rev-vdW-DF2//r²SCAN+rVV10 predicts that the etch step (*O)3Zr(OH) + HF(g) + H2O(g) → (*O)3ZrF + H2O(g) + H2O(g) (HF replacing OH, with H2O as the proton's relay; Zr in place of the reacting Si atom) on α-cristobalite SiO2(101) with 4.9 single silanols per nm² (1.63 nm² cell) (remark: r2SCAN+rVV10 missed its lab check on barriers; a barrierless path may exist; a higher saddle may lie on the way; the saddle covers only a later part of the step; the saddle may be that of another motion) has an activation barrier (from the start of the path) of 0.54 eV, a transition-state energy (relative to the separated reactants) of -1.49 eV and an overall barrier (largest rise from any state to a later one, desorption included) of 1.53 eV.
RPBE//r²SCAN+rVV10 predicts that the etch step Cl2(g) → Cl (near the surface, with no covalent bond to it) + Cl (on a further Si), with none of the surface's bonds parted (the first reaction of Cl2 near the Si-Ge back bond of (*Ge)SiCl3; once the site has reacted with 2 Cl2; Ge in place of two of the site's Si neighbours) on Si(100)-(2×1) slab fully Cl-capped at the dimers, one Cl per dimer atom (1.18 nm^2 surface supercell) (remark: r2SCAN+rVV10 missed its lab check on barriers; a higher saddle may lie on the way; another bond may react more easily; includes the strain of a crowded layer) has an activation barrier (from the adsorbed state) of 1.87 eV, a transition-state energy (relative to the separated reactants) of 2.00 eV and an overall barrier (largest rise from any state to a later one) of 2.00 eV.